1. aqueous cleavage of the As-O bond of As(OH)2-OAs(OH)2 (a cluster model of the native oxide of a III-V compound of As) by F⁻, 3 additional explicit water molecules, 1 M etchant, associative mechanism: ωB97M-V/SMD//B3LYP-D4 (remark: this method missed its lab check) effective activation Gibbs energy at 25 °C (maximum rise above the lowest preceding minimum, reactants included) 63.3 kJ mol⁻¹, log10 of the reaction rate per bond in 1/s from the Eyring equation at 25 °C with 1 M etchant 1.7, Eyring log(k_2/M⁻¹ s⁻¹) per bond at 25 °C and infinite dilution 1.7
2. aqueous cleavage of the Si-N bond of SiF3-NHSiH3 (a cluster model of silicon nitride) by water (helped by acetic acid), 3 additional explicit water molecules, 1 M etchant, associative mechanism: ωB97M-V/SMD//B3LYP-D4 (remark: this method missed its lab check; ωB97M-V's Si-N barriers are far below those from measured etch rates) effective activation Gibbs energy at 25 °C (maximum rise above the lowest preceding minimum, reactants included) 24.9 kJ mol⁻¹, log10 of the reaction rate per bond in 1/s from the Eyring equation at 25 °C with 1 M etchant 8.4, Eyring log(k_2/M⁻¹ s⁻¹) per bond at 25 °C and infinite dilution 8.4
3. Ge-Si scission by HF with HCl (aqueous, SiGe modeled as the cluster GeH2(SiH3)-SiH3), with 3 extra waters treated explicitly, 1 mol L⁻¹ preassembled etchant, direct pathway involving no adduct: ωB97M-V/C-PCM//B3LYP-D4 (remark: this method missed its lab check; ωB97M-V's barriers for Ge and SiGe are far above those from measured etch rates) effective activation Gibbs energy at 25 °C (maximum rise above the lowest preceding minimum, reactants included) 172.2 kJ mol⁻¹, log10 of the Eyring rate constant per bond (s⁻¹) at 25 °C and 1 M preassociated etchant -17.4
4. Si-H bond cleavage in Si(SiH3)F2-H (Si cluster model) by aqueous F⁻, explicit solvation by 3 further H2O, 1 mol dm⁻³ etchant, associative mechanism as an alternative to the lowest route found: LC-ωPBE-D3(BJ)/SMD//B3LYP-D4 (remark: this method missed its lab check) effective activation Gibbs energy at 25 °C (maximum rise above the lowest preceding minimum, reactants included) 106.0 kJ mol⁻¹
5. aqueous cleavage of the Si-C bond of Si(OH)3-CH2SiH3 (a cluster model of SiC or SiCO) by F⁻ with NH4⁺, 3 extra explicit H2O, [preassociated etchant] = 1 M, associative mechanism: ωB97M-V/SMD//B3LYP-D4 (remark: this method missed its lab check) effective activation Gibbs energy at 25 °C (maximum rise above the lowest preceding minimum, reactants included) 137.0 kJ mol⁻¹, log10 of the Eyring rate constant per bond (s⁻¹) at 25 °C and 1 M preassociated etchant -11.2
6. Si–Si backbond cleavage by aqueous OH⁻ at SiH-Si in the H-terminated Si9 dimer cluster model of Si(100), 3 additional explicit water molecules, 1 M etchant, associative mechanism: ωB97M-V/SMD//B3LYP-D4 (remark: this method missed its lab check) effective activation Gibbs energy at 25 °C (maximum rise above the lowest preceding minimum, reactants included) 49.3 kJ mol⁻¹, log10 of the reaction rate per bond in 1/s from the Eyring equation at 25 °C with 1 M etchant 4.1, Eyring log(k_2/M⁻¹ s⁻¹) per bond at 25 °C and infinite dilution 4.1
7. aqueous oxidation of the Si-C bond of SiF3-CH3 (a cluster model of a low-k organosilicate) by HO2⁻, 3 additional explicit water molecules, 1 M etchant, stepwise oxidation: LC-ωPBE-D3(BJ)/SMD//B3LYP-D4 (remark: this method missed its lab check; B3LYP-D4 and ωB97M-V disagree, so the saddle may be misplaced) free energy of activation ΔG_act (25 °C, max. rise from reactants or any prior minimum, even off-path) 161.4 kJ mol⁻¹, log10 of the reaction rate per bond in 1/s from the Eyring equation at 25 °C with 1 M etchant -15.5
8. Si cluster model Si(SiH3)2F-H undergoing Si-H oxidation by aqueous HO2⁻, 3 additional explicit water molecules, 1 M etchant, stepwise oxidation: LC-ωPBE-D3(BJ)/SMD//B3LYP-D4 (remark: this method missed its lab check) effective activation Gibbs energy at 25 °C (maximum rise above the lowest preceding minimum, reactants included) 84.6 kJ mol⁻¹, log10 of the reaction rate per bond in 1/s from the Eyring equation at 25 °C with 1 M etchant -2.0
9. OH⁻-induced splitting of the Si–N bond of the water-solvated silicon nitride cluster Si(NH2)2F-NHSiH3, 1 further explicit water, etchant at 1 mol/L, associative path: r2SCAN-D4/SMD//B3LYP-D4 (remark: this method missed its lab check; with so few waters the separated reactants lie too high, so the etchant seems too reactive; ωB97M-V's Si-N barriers are far below those from measured etch rates) effective activation Gibbs energy at 25 °C (maximum rise above the lowest preceding minimum, reactants included) 37.6 kJ mol⁻¹, log10 of the reaction rate per bond in 1/s from the Eyring equation at 25 °C with 1 M etchant 6.2
10. the aqueous cleavage of the Hf-N bond of Hf(OH)3-NHHf(OH)3 (a cluster model of the oxidised surface of a nitride of Hf) by H3PO4, 3 further explicit waters, etchant at 1 mol/L, an alternative to the lowest path found, a path on which the metal first binds the new group: r2SCAN-D4/SMD//B3LYP-D4 (remark: this method missed its lab check; rough, as a constrained structure stands in for a saddle; the metal has fewer neighbors than in many solids, so may react far more easily than its film; the metal may hold too few waters; ωB97M-V's barriers on metals are below measured ones; forms with a further bridge, which can be much lower, were left out) effective activation Gibbs energy at 25 °C (maximum rise above the lowest preceding minimum, reactants included) 65.5 kJ mol⁻¹
11. aqueous reaction of water with the B2O3 model cluster B(OH)2-OB(OH)2 that breaks the B–O bond, neat H₂O, associative path, 3 added explicit H₂O: PBE0-D3(BJ)/SMD//B3LYP-D4 (remark: this method missed its lab check) effective activation Gibbs energy at 25 °C (maximum rise above the lowest preceding minimum, reactants included) 47.9 kJ mol⁻¹, log10 of the reaction rate per bond in 1/s from the Eyring equation for pure water at 25 °C 4.4
12. NH4⁺-assisted Si–O cleavage by aqueous HF2⁻ in the SiF3-OSiH3 model of SiO2, 3 extra explicit H2O, [preassociated etchant] = 1 M, associative mechanism: r2SCAN-D4/SMD//B3LYP-D4 (remark: this method missed its lab check) effective activation Gibbs energy at 25 °C (maximum rise above the lowest preceding minimum, reactants included) 21.9 kJ mol⁻¹, log10 of the Eyring rate constant per bond (s⁻¹) at 25 °C and 1 M preassociated etchant 9.0
13. the aqueous cleavage of the Ge-Ge bond of GeH(GeH3)2-GeH3 (a cluster model of germanium) by HF, 3 further explicit waters, etchant at 1 mol/L, direct path with no adduct: ωB97M-V/C-PCM//B3LYP-D4 (remark: this method missed its lab check; ωB97M-V's barriers for Ge and SiGe are far above those from measured etch rates) effective activation Gibbs energy at 25 °C (maximum rise above the lowest preceding minimum, reactants included) 178.5 kJ mol⁻¹, log10 of the reaction rate per bond in 1/s from the Eyring equation at 25 °C with 1 M etchant -18.5
14. Si-H scission by OH⁻ (aq., Si(GeH3)(SiH3)2-H cluster for SiGe), explicit solvation by 3 further H2O, 1 mol dm⁻³ etchant, associative mechanism as an alternative to the lowest route found: ωB97M-V/SMD//B3LYP-D4 (remark: this method missed its lab check) effective activation Gibbs energy at 25 °C (maximum rise above the lowest preceding minimum, reactants included) 80.1 kJ mol⁻¹
15. oxidation of the Si–H bond in the SiGe cluster model SiH(GeH3)2–H by HO2⁻ in water, 3 additional explicit water molecules, 1 M etchant, stepwise oxidation: ωB97M-V/SMD//B3LYP-D4 (remark: this method missed its lab check) effective activation Gibbs energy at 25 °C (maximum rise above the lowest preceding minimum, reactants included) 88.2 kJ mol⁻¹, log10 of the reaction rate per bond in 1/s from the Eyring equation at 25 °C with 1 M etchant -2.7, Eyring log(k_2/M⁻¹ s⁻¹) per bond at 25 °C and infinite dilution -2.7
16. aqueous-phase Si–N bond scission by F⁻/NH4⁺ in the SiN_x model cluster Si(NHSiH3)3-NH2, 3 extra explicit H2O, [preassociated etchant] = 1 M, associative mechanism: LC-ωPBE-D3(BJ)/SMD//B3LYP-D4 (remark: this method missed its lab check; ωB97M-V's Si-N barriers are far below those from measured etch rates) effective activation Gibbs energy at 25 °C (maximum rise above the lowest preceding minimum, reactants included) 48.1 kJ mol⁻¹, log10 of the Eyring rate constant per bond (s⁻¹) at 25 °C and 1 M preassociated etchant 4.4
17. Ga-Sb bond oxidation in an aqueous medium with Br2 as the oxidizing agent (GaSb represented by a GaCl2(H2O)-SbH2 cluster), 3 additional explicit water molecules, 1 M etchant, stepwise oxidation: ωB97M-V/SMD//B3LYP-D4 (remark: this method missed its lab check; rough, as its top isn't a saddle; B3LYP-D4 and ωB97M-V disagree, so the saddle may be misplaced; the metal has fewer neighbors than in many solids, so may react far more easily than its film; the metal may hold too few waters; ωB97M-V's barriers on metals are below measured ones) effective activation Gibbs energy at 25 °C (maximum rise above the lowest preceding minimum, reactants included) 25.3 kJ mol⁻¹, log10 of the reaction rate per bond in 1/s from the Eyring equation at 25 °C with 1 M etchant 8.4
18. reaction Si(OH)3-SiH3 + H2O (Si-Si cleavage, aqueous, Si cluster model), alternative associative route rather than the lowest found, in neat water with 6 additional explicit waters: r2SCAN-D4/SMD//B3LYP-D4 (remark: this method missed its lab check) effective activation Gibbs energy at 25 °C (maximum rise above the lowest preceding minimum, reactants included) 81.4 kJ mol⁻¹
19. breaking of the silicon-silicon bond in Si(SiH3)2(OH)-SiH3 (a molecular model of silicon) by the HF2⁻ ion in water, 1 further explicit water, etchant at 1 mol/L, associative path: PBE0-D3(BJ)/SMD//B3LYP-D4 (remark: this method missed its lab check; rough, as its top isn't a saddle; with so few waters the separated reactants lie too high, so the etchant seems too reactive) effective activation Gibbs energy at 25 °C (maximum rise above the lowest preceding minimum, reactants included) 83.1 kJ mol⁻¹, log10 of the reaction rate per bond in 1/s from the Eyring equation at 25 °C with 1 M etchant -1.8
20. the aqueous cleavage of the Si-F bond of Si(SiH3)3-F (a cluster model of silicon after a halogen's etch) by acid hydrolysis with H3O⁺, 3 further explicit waters, etchant at 1 mol/L, direct path with no adduct: DLPNO-CCSD(T)/CBS//B3LYP-D4 plus ωB97M-V/SMD solvation (remark: this method missed its lab check; a structure keeps a stray imaginary mode; rough, as its top isn't a saddle; probably too high, as the hydronium must stay beside the bond) effective activation Gibbs energy at 25 °C (maximum rise above the lowest preceding minimum, reactants included) 97.5 kJ mol⁻¹, log10 of the reaction rate per bond in 1/s from the Eyring equation at 25 °C with 1 M etchant -4.3
21. the aqueous oxidation of the Ge-Ge bond of GeH(GeH3)(OH)-GeH3 (a cluster model of germanium) by H2O2, 3 further explicit waters, etchant at 1 mol/L, multistep oxidation: r2SCAN-D4/SMD//B3LYP-D4 (remark: this method missed its lab check; ωB97M-V's barriers for Ge and SiGe are far above those from measured etch rates) effective activation Gibbs energy at 25 °C (maximum rise above the lowest preceding minimum, reactants included) 107.8 kJ mol⁻¹, log10 of the reaction rate per bond in 1/s from the Eyring equation at 25 °C with 1 M etchant -6.1
22. aqueous cleavage of the Si-O bond of Si(CH3)(OH)2-OSiH3 (a cluster model of a low-k organosilicate) by water (helped by H2PO4⁻), 3 additional explicit water molecules, 1 M etchant, associative mechanism: LC-ωPBE-D3(BJ)/SMD//B3LYP-D4 (remark: this method missed its lab check) effective activation Gibbs energy at 25 °C (maximum rise above the lowest preceding minimum, reactants included) 78.5 kJ mol⁻¹, log10 of the reaction rate per bond in 1/s from the Eyring equation at 25 °C with 1 M etchant -1.0
23. the aqueous cleavage of the B-O bond of BF2-OSi(OH)3 (a cluster model of borosilicate glass) by H3PO4, 3 further explicit waters, etchant at 1 mol/L, an alternative to the lowest path found, associative path: LC-ωPBE-D3(BJ)/SMD//B3LYP-D4 (remark: this method missed its lab check; rough, as a constrained structure stands in for a saddle) effective activation Gibbs energy at 25 °C (maximum rise above the lowest preceding minimum, reactants included) 81.9 kJ mol⁻¹
24. the aqueous cleavage of the Si-Si bond of SiH2(SiH3)-SiH3 (a cluster model of silicon) by water, 3 further explicit waters, in pure water, direct path with no adduct: LC-ωPBE-D3(BJ)/SMD//B3LYP-D4 (remark: this method missed its lab check) effective activation Gibbs energy at 25 °C (maximum rise above the lowest preceding minimum, reactants included) 140.4 kJ mol⁻¹, log10 of the reaction rate per bond in 1/s from the Eyring equation for pure water at 25 °C -11.8
25. aqueous cleavage of the Sn-O bond of Sn(OH)3-OZn(OH)(H2O)2 (a cluster model of an oxide of In, Ga, Zn or Sn, such as IGZO or ITO) by HCl, 1 M preassembled etchant plus 3 more explicit water molecules, initial binding of the incoming ligand at the metal, not the lowest channel identified: r2SCAN-D4/SMD//B3LYP-D4 (remark: this method missed its lab check; the metal has fewer neighbors than in many solids, so may react far more easily than its film; the metal may hold too few waters; ωB97M-V's barriers on metals are below measured ones; forms with a further bridge, which can be much lower, were left out) effective activation Gibbs energy at 25 °C (maximum rise above the lowest preceding minimum, reactants included) 61.3 kJ mol⁻¹
26. the aqueous oxidation of the Si-H bond of Si(SiH3)(OH)2-H (a cluster model of silicon) by H2O2, 3 further explicit waters, etchant at 1 mol/L, an alternative to the lowest path found, multistep oxidation: ωB97M-V/C-PCM//B3LYP-D4 (remark: this method missed its lab check; probably too high, as this functional overestimates saddles with a long O-O bond) effective activation Gibbs energy at 25 °C (maximum rise above the lowest preceding minimum, reactants included) 125.9 kJ mol⁻¹
27. the aqueous cleavage of the Si-N bond of Si(OH)3-NH2 (a cluster model of silicon nitride) by F⁻, 3 further explicit waters, etchant at 1 mol/L, an alternative to the lowest path found, associative path: LC-ωPBE-D3(BJ)/SMD//B3LYP-D4 (remark: this method missed its lab check; ωB97M-V's Si-N barriers are far below those from measured etch rates) effective activation Gibbs energy at 25 °C (maximum rise above the lowest preceding minimum, reactants included) 68.3 kJ mol⁻¹
28. Si(OSiH3)3–CH3 + HF (aqueous Si–C cleavage, low-k organosilicate cluster model), reactants plus 3 explicit H2O, etchant conc. 1 M, direct non-adduct route: DLPNO-CCSD(T)/CBS//B3LYP-D4 plus ωB97M-V/SMD solvation (remark: this method missed its lab check) effective activation Gibbs energy at 25 °C (maximum rise above the lowest preceding minimum, reactants included) 187.1 kJ mol⁻¹, log10 of the reaction rate per bond in 1/s from the Eyring equation at 25 °C with 1 M etchant -20.0
29. reaction in which peracetic acid oxidizes the Si–Ge bond of the SiGe model cluster SiHF2–GeH3 in water, 3 additional explicit water molecules, 1 M etchant, stepwise oxidation: ωB97M-V/C-PCM//B3LYP-D4 (remark: this method missed its lab check; ωB97M-V's barriers for Ge and SiGe are far above those from measured etch rates) effective activation Gibbs energy at 25 °C (maximum rise above the lowest preceding minimum, reactants included) 60.7 kJ mol⁻¹, log10 of the reaction rate per bond in 1/s from the Eyring equation at 25 °C with 1 M etchant 2.2
30. Si(CH3)(OH)2–OH + HF (aqueous Si–O cleavage, low-k organosilicate cluster model), explicit solvation by 3 further H2O, 1 mol dm⁻³ etchant, associative mechanism as an alternative to the lowest route found: r2SCAN-D4/SMD//B3LYP-D4 (remark: this method missed its lab check) effective activation Gibbs energy at 25 °C (maximum rise above the lowest preceding minimum, reactants included) 66.7 kJ mol⁻¹
31. Si-N bond scission by aqueous H2SO4 in Si(NH2)2(OH)-NHSiH3 (a model cluster for Si3N4), 3 extra explicit H2O, [preassociated etchant] = 1 M, associative mechanism: PBE0-D3(BJ)/SMD//B3LYP-D4 (remark: this method missed its lab check; probably overstates the barrier, as another protonated group would leave first; ωB97M-V's Si-N barriers are far below those from measured etch rates) effective activation Gibbs energy at 25 °C (maximum rise above the lowest preceding minimum, reactants included) 40.9 kJ mol⁻¹, log10 of the Eyring rate constant per bond (s⁻¹) at 25 °C and 1 M preassociated etchant 5.6
32. aqueous cleavage of the Si-O bond of Si(C3H7)(OH)2-OSiH3 (a cluster model of a low-k film or a silane's monolayer) by acid hydrolysis with H3O⁺, 3 additional explicit water molecules, 1 M etchant, associative mechanism: ωB97M-V/C-PCM//B3LYP-D4 (remark: this method missed its lab check; probably too high, as the hydronium must stay beside the bond) effective activation Gibbs energy at 25 °C (maximum rise above the lowest preceding minimum, reactants included) 89.4 kJ mol⁻¹, log10 of the reaction rate per bond in 1/s from the Eyring equation at 25 °C with 1 M etchant -2.9